crystal & system & method & result \\
\hline
Ge–Ag pair (neutral atoms, isolated) & lowest electronic state found & scalar-relativistic r2SCAN & highest occupied orbital energy (1.3 Å apart) -5.03 eV; highest occupied orbital energy (1.4 Å apart) -4.91 eV; highest occupied orbital energy (1.5 Å apart) -4.81 eV; highest occupied orbital energy (1.6 Å apart) -4.61 eV; highest occupied orbital energy (1.8 Å apart) -4.50 eV; highest occupied orbital energy (2 Å apart) -4.45 eV \\
K–Au pair (neutral atoms, isolated) & lowest electronic state found & scalar-relativistic r2SCAN & highest occupied orbital energy (0.7 Å apart) -3.39 eV; highest occupied orbital energy (0.8 Å apart) -3.76 eV; highest occupied orbital energy (0.9 Å apart) -3.83 eV; highest occupied orbital energy (1 Å apart) -3.80 eV; highest occupied orbital energy (1.1 Å apart) -3.68 eV; highest occupied orbital energy (1.2 Å apart) -3.55 eV \\
P–Os pair (neutral atoms, isolated) & lowest electronic state found & scalar-relativistic r2SCAN & highest occupied orbital energy (0.25 Å apart) -3.65 eV; highest occupied orbital energy (0.3 Å apart) -4.37 eV; highest occupied orbital energy (0.35 Å apart) -4.53 eV; highest occupied orbital energy (0.4 Å apart) -4.07 eV; highest occupied orbital energy (0.45 Å apart) -4.12 eV; highest occupied orbital energy (0.5 Å apart) -4.41 eV \\
Cu–Cs pair (neutral atoms, isolated) & lowest electronic state found & scalar-relativistic r2SCAN & highest occupied orbital energy (1.4 Å apart) -3.10 eV; highest occupied orbital energy (1.5 Å apart) -3.08 eV; highest occupied orbital energy (1.6 Å apart) -3.08 eV; highest occupied orbital energy (1.8 Å apart) -3.13 eV; highest occupied orbital energy (2 Å apart) -3.22 eV; highest occupied orbital energy (2.2 Å apart) -3.32 eV \\
Zn–Pb pair (neutral atoms, isolated) & lowest electronic state found & scalar-relativistic r2SCAN & highest occupied orbital energy (0.35 Å apart) -3.88 eV; highest occupied orbital energy (0.4 Å apart) -3.99 eV; highest occupied orbital energy (0.45 Å apart) -5.09 eV; highest occupied orbital energy (0.5 Å apart) -5.05 eV; highest occupied orbital energy (0.6 Å apart) -5.38 eV; highest occupied orbital energy (0.7 Å apart) -6.01 eV \\
Si–Bi pair (neutral atoms, isolated) & lowest electronic state found & scalar-relativistic r2SCAN & highest occupied orbital energy (1.2 Å apart) -3.89 eV; highest occupied orbital energy (1.3 Å apart) -4.19 eV; highest occupied orbital energy (1.4 Å apart) -4.53 eV; highest occupied orbital energy (1.5 Å apart) -4.89 eV; highest occupied orbital energy (1.6 Å apart) -5.24 eV; highest occupied orbital energy (1.8 Å apart) -5.83 eV \\
an isolated pair of neutral He and Li atoms & lowest electronic state found & scalar-relativistic r2SCAN & highest occupied orbital energy (2 Å apart) -2.92 eV; highest occupied orbital energy (2.2 Å apart) -2.98 eV; highest occupied orbital energy (2.4 Å apart) -3.04 eV; highest occupied orbital energy (2.6 Å apart) -3.09 eV; highest occupied orbital energy (2.8 Å apart) -3.14 eV; highest occupied orbital energy (3 Å apart) -3.17 eV \\
isolated system of two neutral magnesium atoms & lowest electronic state found & scalar-relativistic r2SCAN & highest occupied orbital energy (1.4 Å apart) -4.14 eV; highest occupied orbital energy (1.5 Å apart) -4.06 eV; highest occupied orbital energy (1.6 Å apart) -3.93 eV; highest occupied orbital energy (1.8 Å apart) -3.65 eV; highest occupied orbital energy (2 Å apart) -3.40 eV; highest occupied orbital energy (2.2 Å apart) -3.60 eV \\
B–Nb pair (neutral atoms, isolated) & lowest electronic state found & scalar-relativistic r2SCAN & highest occupied orbital energy (0.125 Å apart) -4.52 eV; highest occupied orbital energy (0.15 Å apart) -4.59 eV; highest occupied orbital energy (0.2 Å apart) -4.70 eV; highest occupied orbital energy (0.25 Å apart) -4.27 eV; highest occupied orbital energy (0.3 Å apart) -4.15 eV; highest occupied orbital energy (0.35 Å apart) -4.07 eV \\
an isolated pair of neutral Sr and Tl atoms & lowest electronic state found & scalar-relativistic r2SCAN & highest occupied orbital energy (0.8 Å apart) -3.14 eV; highest occupied orbital energy (0.9 Å apart) -3.05 eV; highest occupied orbital energy (1 Å apart) -3.04 eV; highest occupied orbital energy (1.1 Å apart) -3.02 eV; highest occupied orbital energy (1.2 Å apart) -2.97 eV; highest occupied orbital energy (1.3 Å apart) -2.88 eV \\
H–Hg pair (neutral atoms, isolated) & lowest electronic state found & scalar-relativistic r2SCAN & highest occupied orbital energy (0.3 Å apart) -3.03 eV; highest occupied orbital energy (0.35 Å apart) -3.06 eV; highest occupied orbital energy (0.4 Å apart) -3.10 eV; highest occupied orbital energy (0.45 Å apart) -3.12 eV; highest occupied orbital energy (0.5 Å apart) -3.14 eV; highest occupied orbital energy (0.6 Å apart) -3.18 eV \\
Ar–Nb pair (neutral atoms, isolated) & lowest electronic state found & scalar-relativistic r2SCAN & highest occupied orbital energy (0.25 Å apart) -5.22 eV; highest occupied orbital energy (0.3 Å apart) -4.93 eV; highest occupied orbital energy (0.35 Å apart) -4.86 eV; highest occupied orbital energy (0.4 Å apart) -3.67 eV; highest occupied orbital energy (0.45 Å apart) -3.55 eV; highest occupied orbital energy (0.5 Å apart) -4.14 eV \\
Ar–Rh pair (neutral atoms, isolated) & lowest electronic state found & scalar-relativistic r2SCAN & highest occupied orbital energy (0.6 Å apart) -3.74 eV; highest occupied orbital energy (0.7 Å apart) -4.20 eV; highest occupied orbital energy (0.8 Å apart) -5.09 eV; highest occupied orbital energy (0.9 Å apart) -5.49 eV; highest occupied orbital energy (1 Å apart) -5.80 eV; highest occupied orbital energy (1.1 Å apart) -5.38 eV \\
an isolated pair of neutral Sn and Pt atoms & lowest electronic state found & scalar-relativistic r2SCAN & highest occupied orbital energy (0.9 Å apart) -5.74 eV; highest occupied orbital energy (1 Å apart) -6.11 eV; highest occupied orbital energy (1.1 Å apart) -5.68 eV; highest occupied orbital energy (1.2 Å apart) -5.12 eV; highest occupied orbital energy (1.3 Å apart) -4.58 eV; highest occupied orbital energy (1.4 Å apart) -4.10 eV \\
O–Rh pair (neutral atoms, isolated) & lowest electronic state found & scalar-relativistic r2SCAN & highest occupied orbital energy (1 Å apart) -4.05 eV; highest occupied orbital energy (1.1 Å apart) -4.15 eV; highest occupied orbital energy (1.2 Å apart) -4.48 eV; highest occupied orbital energy (1.3 Å apart) -4.92 eV; highest occupied orbital energy (1.4 Å apart) -5.36 eV; highest occupied orbital energy (1.5 Å apart) -5.52 eV \\
La–Ir pair (neutral atoms, isolated) & lowest electronic state found & scalar-relativistic r2SCAN & highest occupied orbital energy (1.5 Å apart) -3.13 eV; highest occupied orbital energy (1.6 Å apart) -3.19 eV; highest occupied orbital energy (1.8 Å apart) -3.43 eV; highest occupied orbital energy (2 Å apart) -3.77 eV \\
Ag–Ta pair (neutral atoms, isolated) & lowest electronic state found & scalar-relativistic r2SCAN & highest occupied orbital energy (0.4 Å apart) -4.76 eV; highest occupied orbital energy (0.45 Å apart) -4.23 eV; highest occupied orbital energy (0.5 Å apart) -3.42 eV; highest occupied orbital energy (0.6 Å apart) -4.18 eV; highest occupied orbital energy (0.7 Å apart) -4.17 eV; highest occupied orbital energy (0.8 Å apart) -4.49 eV \\
Ar–Ni pair (neutral atoms, isolated) & lowest electronic state found & scalar-relativistic r2SCAN & highest occupied orbital energy (0.5 Å apart) -2.79 eV; highest occupied orbital energy (0.6 Å apart) -4.90 eV; highest occupied orbital energy (0.7 Å apart) -5.21 eV; highest occupied orbital energy (0.8 Å apart) -5.73 eV; highest occupied orbital energy (0.9 Å apart) -6.35 eV; highest occupied orbital energy (1 Å apart) -6.85 eV \\
Zr–Tl pair (neutral atoms, isolated) & lowest electronic state found & scalar-relativistic r2SCAN & highest occupied orbital energy (2.4 Å apart) -3.68 eV; highest occupied orbital energy (2.6 Å apart) -3.63 eV \\
Ge–Sr pair (neutral atoms, isolated) & lowest electronic state found & scalar-relativistic r2SCAN & highest occupied orbital energy (2.2 Å apart) -3.18 eV; highest occupied orbital energy (2.4 Å apart) -3.47 eV; highest occupied orbital energy (2.6 Å apart) -3.62 eV \\
V–Pt pair (neutral atoms, isolated) & lowest electronic state found & scalar-relativistic r2SCAN & highest occupied orbital energy (1.3 Å apart) -3.39 eV; highest occupied orbital energy (1.4 Å apart) -3.53 eV; highest occupied orbital energy (1.5 Å apart) -3.66 eV; highest occupied orbital energy (1.6 Å apart) -3.78 eV; highest occupied orbital energy (1.8 Å apart) -3.99 eV; highest occupied orbital energy (2 Å apart) -4.14 eV \\
Sn–Os pair (neutral atoms, isolated) & lowest electronic state found & scalar-relativistic r2SCAN & highest occupied orbital energy (0.9 Å apart) -5.84 eV; highest occupied orbital energy (1 Å apart) -5.77 eV; highest occupied orbital energy (1.1 Å apart) -5.49 eV; highest occupied orbital energy (1.2 Å apart) -5.25 eV; highest occupied orbital energy (1.3 Å apart) -5.08 eV; highest occupied orbital energy (1.4 Å apart) -4.94 eV \\
Tc–Ru pair (neutral atoms, isolated) & lowest electronic state found & scalar-relativistic r2SCAN & highest occupied orbital energy (1.3 Å apart) -3.73 eV; highest occupied orbital energy (1.4 Å apart) -3.32 eV; highest occupied orbital energy (1.5 Å apart) -3.36 eV; highest occupied orbital energy (1.6 Å apart) -3.38 eV; highest occupied orbital energy (1.8 Å apart) -3.61 eV; highest occupied orbital energy (2 Å apart) -3.95 eV \\
As–Rh pair (neutral atoms, isolated) & lowest electronic state found & scalar-relativistic r2SCAN & highest occupied orbital energy (1.3 Å apart) -4.21 eV; highest occupied orbital energy (1.4 Å apart) -4.39 eV; highest occupied orbital energy (1.5 Å apart) -4.50 eV; highest occupied orbital energy (1.6 Å apart) -4.58 eV; highest occupied orbital energy (1.8 Å apart) -4.64 eV; highest occupied orbital energy (2 Å apart) -4.68 eV \\
La–Pt pair (neutral atoms, isolated) & lowest electronic state found & scalar-relativistic r2SCAN & highest occupied orbital energy (0.9 Å apart) -2.58 eV; highest occupied orbital energy (1 Å apart) -1.97 eV; highest occupied orbital energy (1.1 Å apart) -2.20 eV; highest occupied orbital energy (1.2 Å apart) -2.40 eV; highest occupied orbital energy (1.3 Å apart) -2.49 eV; highest occupied orbital energy (1.4 Å apart) -2.48 eV \\
Ar–Tl pair (neutral atoms, isolated) & lowest electronic state found & scalar-relativistic r2SCAN & highest occupied orbital energy (0.3 Å apart) -3.06 eV; highest occupied orbital energy (0.35 Å apart) -3.02 eV; highest occupied orbital energy (0.4 Å apart) -2.44 eV; highest occupied orbital energy (0.45 Å apart) -2.12 eV; highest occupied orbital energy (0.5 Å apart) -2.25 eV; highest occupied orbital energy (0.6 Å apart) -3.55 eV \\
K–Cu pair (neutral atoms, isolated) & lowest electronic state found & scalar-relativistic r2SCAN & highest occupied orbital energy (1.8 Å apart) -3.61 eV; highest occupied orbital energy (2 Å apart) -3.69 eV; highest occupied orbital energy (2.2 Å apart) -3.72 eV \\
an isolated pair of neutral Ca and Nb atoms & lowest electronic state found & scalar-relativistic r2SCAN & highest occupied orbital energy (1.2 Å apart) -3.42 eV; highest occupied orbital energy (1.3 Å apart) -2.79 eV; highest occupied orbital energy (1.4 Å apart) -2.86 eV; highest occupied orbital energy (1.5 Å apart) -2.69 eV; highest occupied orbital energy (1.6 Å apart) -2.62 eV; highest occupied orbital energy (1.8 Å apart) -3.22 eV \\
Ba–La pair (neutral atoms, isolated) & lowest electronic state found & scalar-relativistic r2SCAN & highest occupied orbital energy (0.35 Å apart) -3.34 eV; highest occupied orbital energy (0.4 Å apart) -2.88 eV; highest occupied orbital energy (0.45 Å apart) -2.52 eV; highest occupied orbital energy (0.5 Å apart) -2.18 eV; highest occupied orbital energy (0.6 Å apart) -2.39 eV; highest occupied orbital energy (0.7 Å apart) -2.45 eV \\
Li–Ar pair (neutral atoms, isolated) & lowest electronic state found & scalar-relativistic r2SCAN & highest occupied orbital energy (0.05 Å apart) -2.27 eV; highest occupied orbital energy (0.07 Å apart) -2.40 eV; highest occupied orbital energy (0.1 Å apart) -2.47 eV; highest occupied orbital energy (0.125 Å apart) -2.62 eV; highest occupied orbital energy (0.15 Å apart) -2.89 eV; highest occupied orbital energy (0.2 Å apart) -2.71 eV \\
Rb–W pair (neutral atoms, isolated) & lowest electronic state found & scalar-relativistic r2SCAN & highest occupied orbital energy (0.35 Å apart) -2.56 eV; highest occupied orbital energy (0.4 Å apart) -3.97 eV; highest occupied orbital energy (0.45 Å apart) -4.85 eV; highest occupied orbital energy (0.5 Å apart) -4.92 eV; highest occupied orbital energy (0.6 Å apart) -4.83 eV; highest occupied orbital energy (0.7 Å apart) -4.73 eV \\
Rb–Sb pair (neutral atoms, isolated) & lowest electronic state found & scalar-relativistic r2SCAN & highest occupied orbital energy (0.7 Å apart) -3.91 eV; highest occupied orbital energy (0.8 Å apart) -3.81 eV; highest occupied orbital energy (0.9 Å apart) -3.88 eV; highest occupied orbital energy (1 Å apart) -3.95 eV; highest occupied orbital energy (1.1 Å apart) -3.98 eV; highest occupied orbital energy (1.2 Å apart) -3.96 eV \\